Calculated properties

1. Cd3HgS4 [Pm-3m]: WC (remark: doubtful: the cell and its end members may not have kept one structure) energy of mixing from CdS and HgS in the Fm-3m structure 3.669 meV/atom